{"formula": "purple plague (AuAl2)", "xc": "DFT (PBEsol)", "remark": "doubtful", "density of states N(E) averaged over approximately EF ± 0.4 eV [states/eV per atom]": 0.337}
{"formula": "orthorhombic PbSnS2 (lead tin sulfide)", "sg": "Pmmn, #59", "case": "(100) face, 8.2 Å thin film", "xc": "WC", "electron affinity (EA) [eV]": 3.5}
{"formula": "rhombohedral intermetallic FePt2Au(11-20) surface", "sg": "R-3m, #166", "case": "4.1 Å thin film", "xc": "DFT (PBEsol)", "specific surface energy [J/m2]": 2.1}
{"formula": "RhMnSe4", "sg": "P2/m", "xc": "MS0", "net magnetic moment μ [μ_B/atom]": 0.5}
{"formula": "LaNiSb", "sg": "P63/mmc", "xc": "rev-vdW-DF2", "density of states N(E) averaged over approximately EF ± 0.4 eV [states/eV per atom]": 0.632}
{"formula": "rhombohedral holmium oxide fluoride(0001) surface", "case": "18.8 Å thin film", "xc": "DFT (PBEsol)", "average nearest-neighbour interatomic distance [Å]": 2.290, "film thickness t from the outermost nuclear positions [Å]": 17.08, "shortest interatomic distance [Å]": 2.237}
{"formula": "rhombohedral intermetallic RhCoPt2(11-20) surface", "sg": "R-3m, #166", "case": "5.4 Å thin film", "xc": "r2SCAN meta-GGA", "remark": "doubtful", "E_vac − EF [eV]": 4.9}
{"formula": "orthorhombic intermetallic Ta2MoCo5", "sg": "Pmmm, #47", "xc": "MS-B86bl", "density of states N(E) averaged over approximately EF ± 0.4 eV [states/eV per atom]": 0.887}
{"formula": "orthorhombic ordered Ge0.5Si0.5O2", "sg": "Pmmm, #47", "xc": "DD-r²SCANH", "computed band gap [eV]": 6.7}
{"formula": "hexagonal intermetallic Cu3Sn", "sg": "P6_3/mmc, #194", "case": "Sn-site Fe, 1 out of 6", "xc": "r2SCAN meta-GGA", "substitution energy [eV]": 0.8}
{"formula": "monoclinic Y3Sc2AlN6 (yttrium scandium aluminum nitride)", "sg": "C2/m, #12", "xc": "HISS", "computed band gap [eV]": 1.8}
{"formula": "tetragonal B2NP(100) surface", "sg": "P-4m2, #115", "case": "13.0 Å thin film", "xc": "DFT-LDA", "remark": "doubtful: it includes the strain energy of another functional's geometry", "specific surface energy [J/m2]": 1.4}
{"formula": "MgZnSi2P4", "sg": "I-4", "case": "Au substituting for Zn, 1 in 5", "xc": "HSE06 hybrid DFT", "computed widest gap in the density of states around EF [eV]": 1.039, "computed HOMO-LUMO gap [eV]": 0.412, "net spin magnetic moment per cell [Bohr magnetons]": 1, "largest atomic spin magnetic moment [Bohr magnetons]": 0.175}
{"formula": "CsCl-type RuV", "case": "vanadium-site In, 12.5% In substitution", "xc": "r2SCAN meta-GGA", "density of states N(E) averaged over approximately EF ± 0.4 eV [states/eV per atom]": 0.918, "spin polarisation of the electronic states near the Fermi level [%]": 59.19, "net spin magnetic moment per cell [Bohr magnetons]": 5.31, "largest atomic spin magnetic moment [Bohr magnetons]": 1.103}
{"formula": "SrMg2P2O8", "sg": "P-3", "case": "(10-11) surface, 11.8 Å film", "xc": "HSE06 hybrid DFT", "electron affinity (EA) [eV]": 1.6}
{"formula": "hexagonal intermetallic Ba4Rh2AuZn(11-20) surface", "sg": "P-6m2, #187", "case": "6.8 Å thin film", "xc": "r2SCAN meta-GGA", "average nearest-neighbour interatomic distance [Å]": 2.793, "film thickness t from the outermost nuclear positions [Å]": 4.919, "shortest interatomic distance [Å]": 2.403}
{"formula": "Sr2AsI", "case": "(11-20) slab, roughly 9 angstroms thick, using the ordered phase's crystallographic axes, outermost arsenic atoms replaced by nitrogen", "xc": "r2SCAN meta-GGA", "ionization potential (IP) [eV]": 2.7}
{"formula": "monoclinic GaIn5P4As2", "sg": "Cm, #8", "xc": "HSE06 hybrid DFT", "formation energy per atom [eV atom⁻¹]": -0.4}
{"formula": "AgCuIn2Te3S", "sg": "Cm", "xc": "r2SCAN meta-GGA", "ΔH_mix relative to AgCuIn2S4 (I-42m) and AgCuIn2Te4 (I-42m) [meV atom⁻¹]": 18.87}
{"formula": "rhombohedral Sc5C (scandium carbide)", "sg": "R-3m, #166", "case": "C-site B, 1 out of 4", "xc": "TM", "density of states N(E) averaged over approximately EF ± 0.4 eV [states/eV per atom]": 1.388}
{"formula": "monoclinic In3GaAl2N6 (indium gallium aluminum nitride)", "sg": "C2, #5", "case": "(100) face, 9.9 Å thin film", "xc": "HSE06 hybrid DFT", "computed direct band gap [eV]": 2.080}
{"formula": "trigonal Ba3Fe2SnO9 (barium iron tin oxide)", "sg": "P-3m1, #164", "xc": "DFT (PBEsol)", "atomic volume [Å3/atom]": 13}
{"formula": "orthorhombic plutonium(III) bromide", "sg": "Cmcm, #63", "case": "Pu-site La, 1 out of 6", "xc": "rVV10", "remark": "doubtful", "density of states N(E) averaged over approximately EF ± 0.4 eV [states/eV per atom]": 1.018, "spin polarisation of the electronic states near the Fermi level [%]": 100}
{"formula": "tetragonal calcium tungsten oxide", "experiment": "formation enthalpy -1641 kJ/mol, or -2.835 eV/atom (tetragonal)", "xc": "vdW-DF-C09", "remark": "doubtful: it includes the strain energy of another functional's geometry", "formation energy per atom [eV atom⁻¹]": -2.9}